DFT results

Cs2PdS2 in Immm, (010) surface, 14.7 Å film; HSE06; calculated band gap 1.80 eV
intermetallic La$_{2}$Sc in R32, no. 155; HSE06; calculated band gap 0.00 eV
MoTe2 in P63mc, sheet, 1 layer; HISS; calculated band gap 1.55 eV [experimental value: MoTe2 (phase not stated): optical gap = 1.1 eV (monolayer, direct gap)]
gadolinium sulfide Gd$_{2}$S$_{3}$ in Pnma, no. 62, (001) face, film 22.6 angstroms in thickness; HSE06; calculated band gap 1.36 eV [experimental value: bulk Gd2S3 (phase not stated): band gap = 2.55 eV]